We ran B3LYP-D4/C-PCM on the second transition state in the aqueous oxidation of the Si-Ge bond of SiH(GeH3)(OH)-GeH3 (a cluster model of SiGe) by H2SO5 (3 further explicit waters, etchant at 1 mol/L, its parts already together, multistep oxidation; at this point: H transfer) and found that its length of the Si–Ge bond to the leaving group is 2.396 Å and its magnitude of the unstable-mode frequency is 106 cm-1.
When the first activated complex in the rupture of the Si-Ge bond of the SiGe model cluster Si(GeH₃)₂(OH)-GeH₃ by the combined action of HF and H₃O⁺ in aqueous medium (3 further explicit waters, etchant at 1 mol/L, its parts already together, associative path; at this point: Si-F forms and H transfer) is calculated with B3LYP-D4/C-PCM, the length of the Si–Ge bond to the leaving group is 2.389 Å, the magnitude of the unstable-mode frequency is 185 cm-1, the forming Si–F bond distance is 2.289 Å and the ∠(incoming group···central atom–leaving group) is 81 degrees.